Q: What does r2SCAN meta-GGA give for Rb₇LiGe₆Si₂ in #205?
A: The crystallographic density D_x is 3.28 g/cm³, the energy relative to competing phases is -12 meV per atom and the E_coh is 2.73 eV/atom.

Task: estimate the r2SCAN meta-GGA result for PaMn₂Al₂ in #139.
Answer: crystallographic density D_x 7.05 g/cm³, energy relative to competing phases 192 meV per atom, E_coh 4.11 eV/atom and density of states at the Fermi level 1.21 per eV per atom

Task: estimate the r2SCAN+rVV10 result for Bi₂RuO₅ in #62.
Answer: crystallographic density D_x 8.13 g/cm³, energy relative to competing phases 149 meV per atom and E_coh 4.41 eV/atom

Experimentally, BrF5 (solid) has a density of 3.09 g/cm³.
Task: estimate the r2SCAN+rVV10 result for BrF5 in P-1.
Answer: crystallographic density D_x 3.49 g/cm³, energy relative to competing phases -116 meV per atom and E_coh 2.02 eV/atom